cubic Rb₂CuRhCl₆ in Fm3̄m; r²SCAN; R(58.4 nm) from TDDFT: 12.8 %; R(30.4 nm) from TDDFT: 0.66 %; absorption length at 58.4 nm (TDDFT): 7.9 nm; absorption length at 30.4 nm (TDDFT): 44.3 nm
orthorhombic Ni₃SnSi₂ in Cmc2₁; DFT-LDA; R(58.4 nm) from TDDFT: 8.2 %; R(30.4 nm) from TDDFT: 0.41 %; absorption length at 58.4 nm (TDDFT): 15.8 nm; absorption length at 30.4 nm (TDDFT): 23.0 nm